Calculated properties

At the DFT-PBEsol level, Ti2Mo2C3 [C2/m] shows a volume of 11.1 Å³ per atom.

According to DFT-r2SCAN, MoIr3 [P63/mmc] has a shear modulus of 205 GPa and a Young's modulus of 518 GPa.

At the r2SCAN+rVV10 with the gap of HSE06, with independent particles level, NaTaN2 [Fd-3m] shows a highest principal long-wave refractive index of 3.06 and an energy of the single oscillator that stands for its dispersion of 3.3 eV.

According to DFT-r2SCAN, LaYO2(O2) [Cm] has a lattice thermal conductivity in its best direction at 300 K by the Boltzmann equation in r2SCAN of 9.36 W/(m K).

At the r2SCAN, intrinsic part, bands filled at 300 K level, LiRhTe2 [P-3m1] shows a spin Hall conductivity in r2SCAN with the spin along its own flow of 38 ħ/e S/cm and a spin Hall conductivity in r2SCAN of 36 ħ/e S/cm.

At the DFT-r2SCAN level, V6SiC3 [P2_1/m] shows a shear modulus of 123 GPa and a Young's modulus of 316 GPa.

According to DFT-HSE06, TlBS2 [R-3m] has a theoretical band gap of 2.42 eV.

According to DFT-r2SCAN, defect chalcopyrite CdGa2Te4 [I-4] (temperature: 300) has a lattice thermal conductivity along c at 300 K by the Boltzmann equation in r2SCAN of 3.96 W/(m K).

According to DFT-r2SCAN, the (111) Ba4SnSb surface [I4_1/amd] has a work function of 1.97 eV.

According to r2SCAN+rVV10, the (102) chalcopyrite CdSiSb2 surface has a surface energy of 0.63 J/m².

At the DFT-r2SCAN level, the (130) surface of Ta4N5 [I4/m] shows a work function of 3.14 eV.

At the DFT-HSE06 level, brownmillerite barium indate shows a static permittivity of 14.7.